Calculated properties

BaPdAl [P63/mmc], (10-13) surface | r2SCAN | surface energy: 0.6 J m⁻²
germanium-doped GaAs with a dopant concentration of 10^16.4 cm⁻³, annealed at 350 °C after growth at 550 °C, an anion share of 0.8 and a hydrogen partial pressure of 10^−3.5 bar | VASP (PBEsol with hybrid band edges) (remark: an upper limit) | log10 of the p-type carrier density in 1/cm³: 0.0000
mixed F/H-terminated Si(111) (F:H = 2:1) | HSE06 | ionization potential: 6.39 eV | surface electron affinity: 5.26 eV
orthorhombic IrPS [Pca21] | r2SCAN | shear modulus μ: 137 GPa | Young's modulus (Y): 335 GPa
tetragonal RbIr2B2 [I4/mmm] | r2SCAN | net spin moment: 0.0 Bohr magnetons per atom
hexagonal Pr3FeAl3Si2 [P-62m] | r2SCAN | enthalpy of formation: -0.5 eV per atom
trigonal AlGeSbO6 [P312] | a learned potential, which relaxed it where DFT didn't | relaxed volume (MLIP only): 9.68 Å³/atom | MLIP formation energy of the MLIP-relaxed structure: -2.172 eV per atom | energy above hull after MLIP-only relaxation: 142 meV per atom
rhombohedral Sc2SiI2 [R-3m] | optB86b-vdW | density ρ: 4.48 g/cm3 | E_hull (compound itself excluded from the hull): 15 meV per atom | N(EF): 0.22 per eV per atom
BaEuO2 [R-3m] | r2SCAN (remark: the magnetic order is undecided) | largest atom-resolved magnetic moment: 6.56 Bohr magnetons | magnetization: 0.00 T | magnitude of the spin polarization at the Fermi level: 0.0 % | energy of the lowest non-ferromagnetic order relative to the ferromagnetic state: -1 meV per magnetic atom
monoclinic indium orthoarsenate [P21/c] | r²SCAN+rVV10 | density ρ: 6.58 g/cm3 | cohesive energy Ec: 4.43 eV per atom
monoclinic Pb2CdTeO6 [P21/c] | HSE06 | calculated band gap: 3.2 eV
tetragonal lanthanum nickel borocarbide [I4/mmm], (112) surface, no spin | r2SCAN | WF: 3.4 eV
Ir Σ5(210) grain boundary co-doped with B and Hf | VASP (PBEsol) | interfacial work of separation: 5.62 J m⁻² | solute segregation energy ΔE_seg: -1.44 eV per solute | embrittlement potency: 0.011 eV per solute
4H-SiC crystal grown at 2200 °C (anion share 1) with Al incorporated at 10^18.5 cm⁻³ | VASP (PBEsol with hybrid band edges) (remark: in holes, at the solubility limit) | log10 of the doping limit per cubic centimeter: 18.02
monoclinic CsAgCu2S2 [C2/m] | HSE06 | calculated band gap: 2.6 eV
trigonal Ba5Pt3Sb [P3m1] | r²SCAN+rVV10 | mean atomic volume: 36 Å³/atom